We ran r²SCAN on CaYNiSe3 [C2/m] and found that its total DOS at the Fermi energy is 0.26 per eV per atom and its bare electronic specific heat coefficient γ is 3.72 mJ/(mol K²).
When Y6Cu2Ag [Immm] is calculated with r²SCAN, the total DOS at the Fermi energy is 0.84 per eV per atom and the bare electronic specific heat coefficient γ is 17.82 mJ/(mol K²).
When Ca5Ag [C2/m] is calculated with r²SCAN, the total DOS at the Fermi energy is 0.82 per eV per atom and the bare electronic specific heat coefficient γ is 11.58 mJ/(mol K²).
When Ba3MgAg [Cmcm] is calculated with r²SCAN, the total DOS at the Fermi energy is 0.85 per eV per atom and the bare electronic specific heat coefficient γ is 10.00 mJ/(mol K²).
When Ba4PN [P2/m] is calculated with r2SCAN+rVV10, the total DOS at the Fermi energy is 0.30 per eV per atom and the bare electronic specific heat coefficient γ is 4.26 mJ/(mol K²).
We ran r2SCAN+rVV10 on KBa2O [Cmme] and found that its total DOS at the Fermi energy is 0.55 per eV per atom and its bare electronic specific heat coefficient γ is 5.20 mJ/(mol K²).
We ran r²SCAN on Sr3Au [P4/mmm] and found that its total DOS at the Fermi energy is 0.55 per eV per atom and its bare electronic specific heat coefficient γ is 5.16 mJ/(mol K²).
We ran r2SCAN+U on Ba2FePdO6 [Fm-3m] and found that its total DOS at the Fermi energy is 0.50 per eV per atom and its bare electronic specific heat coefficient γ is 11.8 mJ/(mol K²).